| compound | case | method | remark | harmonic frequency [1/cm] |
|---|---|---|---|---|
| (101)-oriented alpha-cristobalite SiO2 with 4.9 Q3 Si-OH surface sites per nm² | band of the bend of SH bonded to Hf (one mode per cell) at the reacting site after the step O-HfI3* + H2S → O-HfI2(SH)* + HI (earlier: HfI4 binds at O-H and loses I as HI), supercell cross-section 1.6 nm² | PBEsol | such values missed their lab check in r2SCAN+rVV10; the product may have lower forms | 576 |